Formula, Symmetry, Functional, Remark, Enthalpy of formation [eV atom⁻¹]
Ba2Sr2TiGeS8, Pm, HSE06, -, -1.8
CdRb2Sb2Sr, "P-4m2, #115", PET-OMAD-S (machine-learned potential), -, -0.6
CoIn2, "Fddd, #70", vdW-DF2, doubtful: it includes the strain energy of another functional's geometry, 0.3
Ga2LaMg5, "Immm, #71", PET-OMAD-S (machine-learned potential), -, -0.2
BC2Ca3Ga3La6, "C2/m, #12", MACE-MPA-0 (machine-learned potential), -, -0.2
O2SeSr4Te, "Amm2, #38", PBEsol, -, -2.3
NTi2Zn, "Cmcm, #63", r2SCAN, -, -1.2
C14H10N4O4, "P-1, #2", HSE06+D3(BJ), doubtful: it includes the strain energy of another functional's geometry, -0.2
Ca2SmIr, Cmcm, SevenNet-0 (machine-learned potential), -, -0.4
AlAs7Ga6, "R3m, #160", r2SCAN, -, -0.5
ordered Hf0.6Ti0.4O2, "R-3m, #166", TM, doubtful: it includes the strain energy of another functional's geometry, -3.3
MgPbSe6Sn4, "P2/m, #10", HSE06, doubtful: it includes the strain energy of another functional's geometry, -0.6